## ordered Hg₀.₇₅Zn₀.₂₅S in P4̄3m
r2SCAN+rVV10 results
theoretical least direct gap with spin-orbit coupling: 0.36 eV

## Ag₃NbTe₂Se₂ in Cmm2
r2SCAN+rVV10 results
theoretical least direct gap with spin-orbit coupling: 1.65 eV

## HfTi2S6 in P-31m
r2SCAN+rVV10 results
theoretical least direct gap with spin-orbit coupling: 0.93 eV

## KAs₄O₆I in P6/mmm
r2SCAN+rVV10 results
theoretical least direct gap with spin-orbit coupling: 3.48 eV

## MgHg₂Se₃ in Imm2
r2SCAN+rVV10 results
theoretical least direct gap with spin-orbit coupling: 0.41 eV

## ordered Ba₁.₅Sr₀.₅SnO₃ in P3̄m1
r2SCAN results
theoretical least direct gap with spin-orbit coupling: 2.60 eV

## KSbO₂ in C2/c
r2SCAN results
theoretical least direct gap with spin-orbit coupling: 2.29 eV

## Pb5Zr3Ti2O15 in Cmm2
r2SCAN results
theoretical least direct gap with spin-orbit coupling: 3.02 eV

## Ba₃WO₅Cl₂ in Cmcm
r2SCAN results
theoretical least direct gap with spin-orbit coupling: 4.04 eV

## SbB₃O₆ in C2
r2SCAN results
theoretical least direct gap with spin-orbit coupling: 4.91 eV

## Sr3WN4 in Pmn21
r2SCAN results
theoretical least direct gap with spin-orbit coupling: 2.61 eV

## Sb2Se3 in P21/m
r2SCAN+rVV10 results
theoretical least direct gap with spin-orbit coupling: 0.49 eV
experiment: Sb2Se3 (phase not stated): smallest direct gap 1.17 eV (polycrystal, stoichiometric)

## BaBi2O4 in C2/m
r2SCAN+rVV10 results
theoretical least direct gap with spin-orbit coupling: 2.91 eV

## cubic perovskite RbHgF3 in Pm-3m
r2SCAN results
theoretical least direct gap with spin-orbit coupling: 3.72 eV

## PbSbF₇ in P1̄
r2SCAN+rVV10 results
theoretical least direct gap with spin-orbit coupling: 4.58 eV

## HfP2Se6 in R3
r2SCAN+rVV10 results
theoretical least direct gap with spin-orbit coupling: 1.89 eV

## monoclinic Nb₁₂WO₃₃
r2SCAN results
theoretical least direct gap with spin-orbit coupling: 2.65 eV

## SnSe₅ in C2/m
r2SCAN+rVV10 results
theoretical least direct gap with spin-orbit coupling: 0.96 eV